DFT results

formula	symmetry	case	theory	remark	result
TaWMo2N4	C2	-	GGA-PBEsol	-	density of states N(E) averaged over approximately EF ± 0.4 eV 0.504 states/eV per atom
CsCl-type LaTl	Pm-3m	-	r2SCAN+SOC	doubtful: it includes the strain energy of another functional's geometry	heat of formation -0.60 eV/atom
Ru2GeSi	P21	(001) surface, 4.8 Å film	GGA-PBEsol	-	E_surf 2.32 J/m^2
Hf3Pd5	P4/mmm	-	WC	-	density of states N(E) averaged over approximately EF ± 0.2 eV 0.502 states/eV per atom